When GdLuCo2O6 in Pmc21 is calculated with DFT-r2SCAN, the V/N is 10 Å³ per atom. When thallium(I) orthoborate (Tl3BO3) in P6_3/m is calculated with TASK, the theoretical offset of the lowest direct gap above the band gap from the TASK meta-GGA is 0.02 eV. When potassium cyanide (KCN) in I4mm is calculated with r²SCAN+rVV10, the theoretical E_g is 5.0 eV. We ran r²SCAN+rVV10 on Mg3BaRbAs3 in P4/nmm and found that its V/N is 26 Å³ per atom. When ordered Rb0.5K0.5C in Pnma is calculated with DFT-r2SCAN, the net magnetic moment μ is 0.0 μB per atom. When RhLiK2Cl6 in Fm-3m is calculated with an optimally tuned hybrid (PBE-based, with a spin-orbit correction), the theoretical difference between the minimum direct gap and the fundamental gap with the optimally tuned hybrid functional is 0.00 eV. When Pt2HgCs2Se4 in Fmmm is calculated with HSEsol, the theoretical E_g is 1.1 eV. We ran r²SCAN+U on MoCrLaO6 in C2/c and found that its V/N is 13 Å³ per atom. We ran DFT-HSE06 on BaPbC2O6 in Pmn2_1 and found that its theoretical smallest valence-to-conduction band separation at the same k-point is 5.51 eV. We ran DFT-PBE on LuLiS2 in R-3m and found that its bulk modulus B_0 is 51 GPa. We ran DFT-r2SCAN on Cu4MgScSi4 in P4/mmm (spin-unpolarized) and found that its formation energy per atom is -0.3 eV/atom. We ran DFT-PBEsol on RhNi4Sc in F-43m and found that its net magnetic moment μ is 0.3 μB per atom.